{"compound": "C", "space_group": "Fd-3m", "system": "Na_{C}, at the chemical potential limit most favorable to the defect", "method": "r²SCAN with HSE06 band edges", "defect formation energy at the valence band maximum (q = +3) [eV]": 12.29, "defect formation energy at the valence band maximum (q = +2) [eV]": 11.32, "defect formation energy at the valence band maximum (q = +1) [eV]": 11.43, "defect formation energy at the valence band maximum (q = -1) [eV]": 16.44, "defect formation energy at the valence band maximum (q = -2) [eV]": 20.64, "defect formation energy at the valence band maximum (q = -3) [eV]": 25.55}
{"compound": "Ag₂HgSnSe₄", "space_group": "Pmn2₁", "system": "Li_{Hg}, at the chemical potential limit most favorable to the defect", "method": "r²SCAN+rVV10 with HSE06 band edges", "remark": "further charges may be stable", "defect formation energy at the valence band maximum (q = +1) [eV]": 1.03, "defect formation energy at the valence band maximum (q = -1) [eV]": 0.52}